DFT results

Crystal; Space group; System; Method; Remark; EA [eV]
Y2CF2; P-3m1, trigonal; (11-20) surface plane, 7.3 Å film; WC; -; 1.18
TiCl3 (titanium(III) chloride); C2/c, monoclinic; two-dimensional structure, 2 layers; DFT (r2SCAN); -; 5.16
LiZnCl3; -; two-dimensional structure; SCAN+rVV10; -; 2.83
BaZnSe2; Pnma; (001) surface, 22.8 Å film; hybrid DFT (HSE06); -; 3.03
HfSn2S3Se3; -; substitutional lead on the tin site (next to 4 S and 2 Se) in a sheet, 10% Pb; DFT (r2SCAN); -; 5.83
Mg2SeI2; -; substitutional sulfur on the selenium site in a sheet, 1 in 7; DFT (PBEsol); -; 3.52
Gd2OS2; P21/c; (010) surface, 10.4 Å film; HISS; -; 3.16
K2NiF6 (potassium hexafluoronickelate); Fm-3m, cubic; (1 1 0) surface plane, 5.7 Å film; HISS; -; 5.38
InAl4Sb5; I-4m2, tetragonal; (1 0 0) surface plane, 8.8 Å film; revTPSS; -; 4.09
AsP; P3m1; sheet, 1 layer; DFT-LDA; doubtful; 4.46
InAlPSb; P3m1, trigonal; (11-20) surface plane, 6.3 Å film; HISS; -; 4.24
SnGeTe2; Cm, monoclinic; (0 1 0) surface plane, 6.4 Å film; hybrid DFT (HSE06); -; 4.14